At the SevenNet-l3i5 (machine-learned potential) level, ZnSe (P63/mmc) shows an energy relative to the P63mc (form 1) phase of 305.7 meV atom⁻¹.